Calculations on rhombohedral BaThB2O6 (space group R-3c) with r²SCAN yield a ΔH_f of -3.24 eV atom⁻¹.
With r²SCAN+rVV10, we obtain for Cu2MnSiSe4 (space group Pmn21) a mean atomic volume of 21.4 Å^3/atom.
With vdW-DF3-opt2, we obtain for rhombohedral SnLi2Br6 (space group R-3) a ΔH_f of -1.08 eV atom⁻¹.
With r²SCAN, we obtain for hexagonal Co6LiP4 (space group P-6m2) a crystallographic density D_x of 6.67 g/cm^3, an atomisation energy per atom of 4.51 eV atom⁻¹ and a DOS at the Fermi level of 0.34 per eV per atom.